Computed values

Compound	Space group	System	Theory	Computed band gap [eV]
rhombohedral Li$_{5}$HF$_{4}$	#166	+4.5% equibiaxial strain in (0001), other strain components zero	HSE	6.3
rhombohedral ordered AlAs$_{0.375}$Sb$_{0.625}$	#160	at 8 GPa	HSE	1.0
cubic Fe$_{13}$Sn$_{3}$	#221	-	OFR2	0.0
K2NiF4-type Ca2GeO4	I4/mmm	-	HSE	5.1
rhombohedral ordered Mg$_{0.25}$Hg$_{0.75}$S	#160	-	evGW0@r2SCAN	0.8
MnAu8Cu2	C2/m	+1.5% biaxial strain in the (100) plane	HSE	0.0
trigonal CsLiGeF$_{6}$	#149	-	HSE	8.5
Sn$_{2}$PtS$_{6}$	-	2D sheet	r²SCAN	1.8